TiSTe in No. 156, (0001) in-plane biaxial strain of +2.4%
functional: r2SCAN+D3(BJ)
strain normal to the (0001) plane: -1.415 %

In3NP2 in No. 156, (0001) in-plane biaxial strain of -1.6%
functional: r²SCAN
strain normal to the (0001) plane: 0.942 %

NiB4 in No. 166, (0001) in-plane biaxial strain of -1.6%
functional: r²SCAN
strain normal to the (0001) plane: 1.052 %

Pt3Cu4 in R3m, +2% biaxial strain in the (0001) plane
functional: r²SCAN
strain normal to the (0001) plane: -1.839 %